Calculated properties

formula & space group & system & functional & result \\
\hline
trigonal Nb6Mg3O11 & No. 164 & - & r2SCAN+rVV10 & magnetization M 0.00 Bohr magnetons per atom \\
rhombohedral Ru4Sn6ThTe6 & No. 148 & - & GGA-PBEsol & magnetization M 0.00 Bohr magnetons per atom \\
orthorhombic Re2VTa2 (151) & No. 63 & - & r2SCAN meta-GGA & WF 4.80 eV \\
Cu3CrS3 & R-3 & - & r2SCAN+rVV10 & magnetization M 0.43 Bohr magnetons per atom \\
trigonal Cu2B3N3I2 & No. 150 & - & r2SCAN+rVV10 & formation enthalpy -0.89 eV/atom \\
orthorhombic Ag2SiTe2Se & No. 36 & - & r2SCAN+rVV10 & formation enthalpy -0.12 eV/atom \\
tetragonal Al3Ga2YLa2O12 & No. 142 & - & r2SCAN meta-GGA & mass density 5.48 g cm⁻³; ΔE vs. competing phases 42 meV per atom; atomisation energy per atom 6.34 eV/atom \\
hexagonal Al3TiHf3 & No. 183 & - & r2SCAN, at 300 K with vibrations & phonon-corrected volume V at room temperature from the r2SCAN meta-GGA 18.45 Å³/atom \\
AgSe & R-3m & (01-15) surface & r2SCAN meta-GGA & surface formation energy 0.14 J m-2 \\
trigonal AlLiGeSi6As2 & No. 156 & - & r2SCAN meta-GGA & formation enthalpy -0.18 eV/atom \\
C12H11BNF3 & P1 & - & G0W0 from r2SCAN, before the exciton & one-shot GW bandgap before subtracting the exciton binding energy 3.76 eV \\
tetragonal Hf3NdS6 & No. 141 & - & r2SCAN+rVV10, from the optical spectrum & Drude plasma energy ħω_p 2.50 eV \\